Calculated properties

Ir [Fm-3m], interstitial C at the 1/2⟨110⟩ 60° dislocation, Burgers vector 1/2⟨110⟩, line along ⟨110⟩, glide plane (111), one defect per 8.1 Å of line by GGA-PBEsol → distance from the dislocation core center to the most stable site 2.5 angstrom
the reactant complex of the gas-phase oxidative addition Ru(C6H6) + SiHCl3 → RuH(SiCl3)(C6H6), triplet by ωB97X-V → Hirshfeld charge of the first reactant fragment 0.03 e, fragment spin population of reactant 1 2.00
Ti on Ni's site in amorphous Ni50Ta50, mean over sites by RPBE on r2SCAN geometries (remark: not checked against measurements; a learned potential made the glass; only 2 sites gave a value; sites were chosen for an easy hop of the host's atom) → E_bind to an adjacent Ni vacancy (> 0 for attraction) 0.06 eV
the reaction H2O2* → 2 OH* on Rh(111) precovered with 6.0 Cl per nm², 1.01 nm² cell by harmonic transition-state theory on rev-vdW-DF2 (remark: this method missed its lab check on clean surfaces' barriers; an adsorbed state may be short-lived; the saddle has no imaginary mode on a rigid slab; the saddle is mainly another motion than the bond's breaking) → 200 °C forward rate constant, log10(k/s⁻¹) 10.4, 300 °C forward rate constant, log10(k/s⁻¹) 10.5, 400 °C forward rate constant, log10(k/s⁻¹) 10.6
4H-SiC [P63mc], P on C's site next to a vacancy of C, on the quasi-cubic site of C and the quasi-cubic site of C, net spin 0 μB at charge +3 and 1 μB at charge +2 by r²SCAN (remark: the pair isn't bound at some charges; such energies were too low in their lab check) → vertical emission energy for radiative electron capture at charge state +3 1.61 eV, E_abs for hole photoemission to the valence band from q = +3 (vertical) 1.00 eV
amorphous indium gallium zinc oxide with an atomic ratio of In:Ga:Zn = 2:1:1, O atom (of a hydroxyl; neighbours Ga at 1.88 Å (which has 4 O), Ga at 1.92 Å (5 O); H at 0.981 Å; 0.98 Å from the defect) at interstitial H (charge +1; as a hydroxyl; nearest metals Ga at 2.4 Å, Ga at 2.6 Å, Ga at 2.8 Å, In at 3.1 Å and Zn at 3.1 Å) by r2SCAN with half a core hole (remark: such values missed their lab check; a learned potential made the glass) → O K-edge onset energy relative to that of the same atom in the defect-free cell 2.33 eV, O K-edge XAS centroid shift vs. the same atom in the defect-free structure 1.60 eV
otherwise clean (10-10)-oriented GaN surface, reaction NH3(g) + C2H5* → NH2* + C2H6(g) (exchange with a surface group; the molecule's H atom bonds to the surface group's C atom, and the rest of the molecule stays on the surface) at a surface Ga atom, H bonded to a neighbouring N, A = 1.32 nm² per cell by ωB97M-V//r2SCAN+rVV10 (remark: not checked against measurements; includes a rearrangement after desorption) → desorption energy of the gas-phase product -0.12 eV
amorphous gallium-zinc oxide (1:1 Ga:Zn), O atom (bonded to 3 Ga; 3.21 Å from the defect) at interstitial H (charge +1; as a hydroxyl; nearest metals Zn at 2.5 Å, Ga at 2.5 Å, Ga at 2.5 Å, Ga at 2.6 Å and Zn at 2.8 Å) by r²SCAN (remark: not checked against measurements; a learned potential made the glass; includes a lasting rearrangement of the glass; without the cell's charged background, about 0.2 eV higher per unit of positive charge; with the core hole its sign may differ) → O 1s BE shift (initial state only) vs. mean O BE of the defect-free film 0.38 eV, initial-state chemical shift of the O 1s XPS binding energy from the same atom's defect-free value -0.02 eV
the aqueous cleavage of the Si-Cl bond of Si(SiH3)3-Cl (a cluster model of silicon after a halogen's etch) by OH⁻, 1 further explicit water, etchant at 1 mol/L, direct path with no adduct by LC-ωPBE-D3(BJ)/SMD//B3LYP-D4 (remark: this method missed its lab check; no saddle was found, so a constrained structure stands in for it; with so few waters the separated reactants lie too high, so the etchant seems too reactive) → Gibbs free energy of the transition state (Si–O formation, Si–Cl cleavage and H transfer) relative to the separated reactants at 25 °C 32.1 kJ mol⁻¹
(001) face of bare monoclinic WO3, ordered monolayer of the carboxylic acid C12H22O2 (R-COOH → RCOO* + H*, R = undec-10-enyl, H* on a surface anion), packing density 3.69 molecules/nm², 2 per supercell by rev-vdW-DF2 (remark: this kind of calculation missed its lab check; protons moved, so the layer isn't quite the equation's product) → coating thickness t (highest atom of the surface before coating to highest atom of the monolayer, H ignored) 10.3 angstrom
Si DB backed by three O atoms near the Si0.75Ge0.25(110)/SiO2 interface, Si0.75Ge0.25 strained to Si, 4.3 Å into the amorphous SiO2 from interface 2, total charge 0, reaction: Si• + HCl → Si-Cl + H by HISS (remark: one path at one site in one model; an end point may not be fully relaxed; a higher saddle may be missing; not checked against measurements) → apparent activation energy relative to the separated neutral dangling bond and gas-phase HCl 1.64 eV
gaseous YMe3, name: trimethylyttrium by binary-encounter-Bethe (BEB) theory on G0W0 levels//ωB97X-D3(BJ) (remark: not checked against measurements) → total electron-impact ionization cross section at 10 eV 0.637 Å², total electron-impact ionization cross section at 12 eV 1.76 Å², total electron-impact ionization cross section at 15 eV 4.13 Å², total electron-impact ionization cross section at 20 eV 7.95 Å², total electron-impact ionization cross section at 30 eV 12.7 Å², total electron-impact ionization cross section at 50 eV 16.0 Å²
amorphous HfO2 film on amorphous InGaZn4O7, Zn atom (bonded to 4 O at 1.86 to 2.18 Å; 2.7 Å from the defect's centre; 2.6 Å into the amorphous InGaZn4O7 from the interface) at an O vacancy (charge +2; 2.7 Å into the amorphous InGaZn4O7 from the interface) in a stack by HSE (remark: one small model of the interface; includes a wider rearrangement of the stack) → ground-state IAO charge of Zn 1.48 e
H2O2 adsorbed on bare In0.5Ga0.5As(110), coverage 0.69 per nm², intact by r2SCAN+rVV10 (remark: the alloy is an ordered stand-in; at best metastable, as a reacted form is lower in r2SCAN+rVV10) → E_def(surface) 0.13 eV, E_def(adsorbate) 0.14 eV, interaction energy of the strained adsorbate and surface in the distortion/interaction analysis -1.18 eV, non-local dispersion part of the adsorption energy -0.16 eV, change in zero-point energy upon adsorption 0.04 eV, top harmonic vibrational wavenumber of the adsorbate 3346 1/cm
a shorted capacitor of polar (Pca21) HfO2 (111) between Ru(0001) electrodes, 6 cation planes thick, hcp Ru strained to fit the film, abrupt single-domain model, polarization counted from cubic fluorite, with 1/2 N added for each outermost cation at its top interface, polarized toward the top interface by TASK on r2SCAN+rVV10 geometries (remark: not checked against measurements) → electron barrier shift ΔΦe at the upper interface (nonstoichiometric minus stoichiometric) 0.21 eV
alpha-Ge, defect pair of carbon at a substitutional site and nitrogen at a substitutional site, at the measured lattice, charge -3, C1 symmetry, atom: the defect's C, with 1 N and 2 Ge as neighbours by r²SCAN → maximum eigenvalue of the atom's 3×3 on-site Hessian block (all other atoms frozen) 64.8 eV/Å², self-force constant along the middle principal axis with the rest of the lattice frozen 13.9 eV/Å², on-site force constant along the softest direction (all other atoms fixed) 6.68 eV/Å²
gas-phase abstraction Ti(CH3)2Cp2 + Cl → Ti(CH2)(CH3)Cp2 + HCl by ωB97X-D3(BJ) → entropy of the doublet transition state relative to the separated reactants at 298 K and 1 bar -118.3 J/(mol K), ΔZPE‡ (doublet, relative to separated reactants) -16.2 kJ mol⁻¹
amorphous indium-gallium oxide (1:1 In:Ga), In atom (bonded to 5 O; 3.95 Å from the defect) at interstitial H (charge -1; as H on metal; nearest metals Ga at 1.5 Å, Ga at 2.6 Å, Ga at 2.9 Å, In at 2.9 Å and Ga at 3.0 Å) by r²SCAN (remark: such values missed their lab check, which had only other elements; a learned potential made the glass; usually not the lowest form at this charge; includes a lasting rearrangement of the glass) → ¹¹⁵In quadrupolar coupling constant C_Q 184 MHz, asymmetry ηQ of the quadrupole coupling tensor 0.38
diamond(111), with one H on each top C atom, after replacing 13.7 H per nm² by F, reaction H(surface) + HF(g) → F(surface) + H2(g), 0.88 nm² cell by RPBE//r2SCAN+rVV10 (remark: r2SCAN+rVV10 missed its lab check on metals) → mean energy change of the reaction on going from zero to this coverage 1.24 eV, mean energy change of the reaction on going from 9.1 nm⁻² to this coverage 1.61 eV
short-circuited Rh(111)/Hf0.5Zr0.5O2(111)/Rh(111) capacitor with the film in the ferroelectric Pca2_1 phase, 6 cation planes thick, ordered alloy, fcc Rh strained to fit the film, abrupt single-domain model, polarization counted from cubic fluorite, with 1 O removed for each outermost cation at its top interface, polarized toward the top interface, planes counted from the interface that the polarization points away from by r2SCAN+rVV10 (remark: not checked against measurements) → out-of-plane polar offset Δz(cation–anion) at cation plane 1 0.11 angstrom, out-of-plane polar offset Δz(cation–anion) at cation plane 2 0.15 angstrom, out-of-plane polar offset Δz(cation–anion) at cation plane 3 0.14 angstrom, out-of-plane polar offset Δz(cation–anion) at cation plane 4 0.14 angstrom, out-of-plane polar offset Δz(cation–anion) at cation plane 5 0.13 angstrom
Ti54Si36C10 as a non-crystalline solid, melted and then quenched by r2SCAN on PBEsol geometries (remark: some light atoms bonded to each other; a learned potential made the glass) → approximate titanium share of the summed partial densities of states at the Fermi energy 94 %, approximate silicon share of the summed partial densities of states at the Fermi energy 5 %, approximate carbon share of the summed partial densities of states at the Fermi energy 1 %
single Zr atom on freestanding h-BN monolayer with a 21.8° tilt grain boundary of pentagon-heptagon (5-7) pairs containing N-N bonds, TS for passing through the sheet by r2SCAN+rVV10 (remark: the highest hop lies on one face, not in the crossing) → deformation energy of the sheet 1.05 eV
Ge–O bond cleavage in Ge(OH)F2-OSiH3 (a cluster model of SiGe oxide) by aqueous OH⁻, microsolvated by 3 extra waters, 1 mol/L etchant, associative route by ωB97M-V/C-PCM//B3LYP-D4 (remark: this method missed its lab check; the change with temperature is unreliable) → log10 of the Eyring rate constant per bond (s⁻¹) at 80 °C and 1 M etchant 4.1
wurtzite AlN, ruthenium dopant on an aluminum site, charge -2, spin 3/2, about C3v symmetry, nucleus: N with 3 Al at 1.81 to 1.82 Å and 1 Ru at 2.21 Å, 2.21 Å from the atom with the most spin, mean of 3 alike by r2SCAN on HSE06 geometries (remark: in a test radical the isotropic part was over 25% off the all-electron value) → ¹⁴N isotropic hyperfine coupling constant 5.08 MHz, ¹⁴N anisotropic hyperfine constant b (A∥ = a + 2b) 0.70 MHz